Calculated properties

Calculations on LiCa2Mg3Au6 (Cmmm) with SCAN (remark: doubtful: it includes the strain energy of another functional's geometry) yield an enthalpy of mixing ΔH$_{mix}$ from the P4/mmm end members CaMgAu$_{2}$ and LiMgAu$_{2}$ of 18.49 meV/atom.